According to ωB97M-V//ωB97X-D3(BJ), the gas-phase protolysis Sn(CH3O)Cl + CH3OH → Sn(CH3O)2 + HCl has an enthalpy change from reactants to products at 298 K of 66.7 kJ mol⁻¹, a Gibbs free energy change for the reaction at 100 °C and 1 bar of 73.2 kJ mol⁻¹, a Gibbs free energy change for the reaction at 200 °C and 1 bar of 75.3 kJ mol⁻¹, a Gibbs free energy change for the reaction at 300 °C and 1 bar of 77.3 kJ mol⁻¹ and a Gibbs free energy change for the reaction at 400 °C and 1 bar of 79.3 kJ mol⁻¹.
At the PW6B95-D3(BJ)//ωB97X-D3(BJ) level, the gas-phase ligand exchange SiH2(OCH3)2 + BH3 → SiH3OCH3 + BH2OCH3 (remark: not checked against measurements) shows an enthalpy change from reactants to products at 298 K of -48.0 kJ mol⁻¹.